Calculated properties

Task: estimate the rSCAN result for a neutral Ge-on-Ti antisite (Ge_Ti) in TiReGe (space group #157) (periodic cell with 27 atoms).
Answer: density of states within about 0.4 eV of the Fermi energy 0.313 states/eV per atom

Q: What does DFT-LDA give for Zn6P3Br2Cl (space group #157)?
A: The mixing enthalpy with respect to P3m1 Zn2PBr and P3m1 Zn2PCl is -0.517 meV per atom.

Q: What does DFT (PBEsol) give for Ge at the In position (Ge_In) (site 2 of 2) in a sheet of InGa2Se3 (dopant: Ge, 16.7%)?
A: The height difference Δz between the highest and lowest atoms is 5.202 angstrom, the mean dopant–neighbour distance over the 4 closest atoms is 2.524 angstrom and the ΔA_atom/A_atom is 0.317 %.

Task: estimate the CHGNet 0.3.0 (machine-learned potential) result for Li2TaNbO6 (space group #146).
Answer: shear modulus (VRH average) 20.08 GPa, E_Hill 55.12 GPa, ν_VRH 0.373, longitudinal sound velocity v_l (polycrystalline) 4.249 km s⁻¹, polycrystalline transverse sound velocity 1.914 km s⁻¹ and Debye temperature Θ_D from the average sound velocity 283.7 K

Q: What does DFT (PBEsol) give for Zr3CuPd3Si2 (space group #189)?
A: The cell volume per atom is 16.0 Å3/atom.

Task: estimate the PET-OMat-S (machine-learned potential) result for the (010) PdPt5Ge3 surface (space group #38) (5.9 Å thick film).
Answer: E_surf 1.21 J/m^2

Q: What does PET-OMat-S (machine-learned potential) give for cubic Na3SbSe4?
A: The shear modulus (VRH average) is 2.80 GPa, the E_Hill is 7.99 GPa, the single-crystal elastic constant C11 is 27.29 GPa, the single-crystal elastic constant C12 is 12.59 GPa, the single-crystal elastic constant C44 is 1.28 GPa and the ν_VRH is 0.424.

Task: estimate the r2SCAN meta-GGA result for GaInSb2 (space group #8).
Answer: computed bandgap 0.00 eV
In the lab, Ga0.5In0.5Sb (alloy, F-43m) shows a band gap of 0.34 eV.

Task: estimate the PET-OMat-S (machine-learned potential) result for Sr2PdPt3 (space group #166).
Answer: ΔH_f -0.81 eV atom⁻¹

Task: estimate the HSE06 hybrid DFT result for the (110) surface of chalcopyrite CuGaSe2 (space group I-42d) (7.9 Å film).
Answer: electron affinity 3.71 eV
In experiments on CuGaSe2 (I-42d), the electron affinity is 4 eV.

Q: What does DFT (PBEsol) give for Y substituting for Hf in HfSiO4 (space group I41/amd) (1 in 6)?
A: The computed largest energy gap near the Fermi level is 5.284 eV and the computed energy gap between occupied and unoccupied states is 0.000 eV.
As measured, undoped HfSiO4 (amorphous) has a band gap of 6.0 eV.

Q: What does DFT (PBEsol) give for the (010) NbPt2 surface (space group #71) (5.9 Å thick film)?
A: The density of states within about 0.2 eV of the Fermi energy is 1.120 states/eV per atom.

Task: estimate the r2SCAN meta-GGA result for Ag at the Ti position (Ag_Ti) (next to 4 Ge, 2 Si and 6 Ti) in TiVSiGe (space group #25) (1-in-8 replacement).
Answer: density of states within about 0.4 eV of the Fermi energy 0.671 states/eV per atom

Q: What does DFT (PBEsol) give for the (11-20) surface of ZrMoN2 (space group P-6m2) (7.3 Å film) (remark: doubtful: it includes the strain energy of another functional's geometry)?
A: The E_surf is 1.51 J/m^2.

Task: estimate the DFT (PBEsol) result for the (10-10) SrMg2 Laves phase surface (11.1 Å thick film).
Answer: density of states within about 0.2 eV of the Fermi energy 0.901 states/eV per atom

Q: What does WC give for the (010) CrVP2 surface (space group #44) (4.7 Å thick film) (remark: doubtful)?
A: The density of states within about 0.2 eV of the Fermi energy is 1.337 states/eV per atom.

Q: What does DFT (PBEsol) give for CsRbIn2Br3F3 (space group R3m)?
A: The cell volume per atom is 27.6 Å3/atom.

Q: What does DFT (PBE) give for MgZrN2 (space group #166)?
A: The a is 3.225 angstrom, the c lattice constant is 15.44 angstrom, the theoretical density is 5.141 g/cm³, the average distance from each atom to its closest neighbor is 2.247 angstrom and the minimum distance between any two atoms is 2.230 angstrom.

Task: estimate the WC result for the (010) WMo surface (space group #65) (8.9 Å thick film).
Answer: density of states within about 0.2 eV of the Fermi energy 0.768 states/eV per atom

Q: What does DFT (PBE) give for GaN?
A: The mean clamped-ion dielectric constant is 6.021 and the polarization-averaged long-wavelength refractive index is 2.454.
In the lab, it shows an electronic permittivity of 5.35 (hexagonal, 298 K) and a refractive index of 2.3 (wurtzite, 300 K).

Q: What does DFT (PBE) give for TiTaC2 (space group #166)?
A: The ΔH_f is -0.84 eV atom⁻¹.

Task: estimate the DFT (PBEsol) result for the (100) surface of Cd4HgTe5 (space group I-4) (20.5 Å film).
Answer: valence band maximum below the vacuum level 5.13 eV

Q: What does DFT (PBE) give for a neutral Se-on-Te antisite (site 1 of 3) in Pt3Te5Se (space group R3) (36-atom cell) (remark: doubtful)?
A: The density of states within about 0.4 eV of the Fermi energy is 0.399 states/eV per atom.

Q: What does DFT (PBEsol) give for the (11-20) HfTaSi2 surface (space group #166) (5.5 Å thick film)?
A: The average distance from each atom to its closest neighbor is 2.516 angstrom, the vertical distance between the film's topmost and bottommost nuclei is 4.055 angstrom and the minimum distance between any two atoms is 2.435 angstrom.

Task: estimate the DFT (PBE) result for NaLiTaNbO6 (space group #146).
Answer: polycrystalline transverse sound velocity 3.169 km s⁻¹ and Debye temperature Θ_D from the average sound velocity 462.5 K

Task: estimate the LAK result for PtNiSi2 (space group #31).
Answer: density of states within about 0.4 eV of the Fermi energy 0.276 states/eV per atom

Q: What does rev-vdW-DF2 give for a neutral Pd-on-Ta antisite (Pd_Ta) in Ta2PdS6 (space group #12) (27-atom simulation cell, with respect to the elemental phases) (remark: doubtful: it includes the strain energy of another functional's geometry)?
A: The E_form is 4.49 eV.

Task: estimate the DFT (PBE) result for Sb substituting for S in Ag4SSe (space group Amm2) (1 in 4) (remark: doubtful).
Answer: net spin magnetisation per cell 0.027 μB and largest local spin magnetic moment μ_spin 0.003 μB

Q: What does PET-MAD-S 1.6 (machine-learned potential) give for ZrTiSi2 (space group #11)?
A: The shear modulus (VRH average) is 93.55 GPa and the E_Hill is 227.5 GPa.

Task: estimate the DFT (PBEsol) result for a neutral vacant Al site (Va_Al) in InAlO3 (space group #194) (30-atom simulation cell, with respect to the elemental phases).
Answer: E_form 11.99 eV

Task: estimate the DFT (PBE) result for Pb at the In position (Pb_In) in InGaPSb (space group #160) (1-in-7 replacement).
Answer: substitution energy 0.85 eV

Task: estimate the HSE06@PBE result for HfO2 (space group #29).
Answer: computed bandgap 6.18 eV
Experiment gives HfO2 (phase not stated) a band gap of 6.0 eV.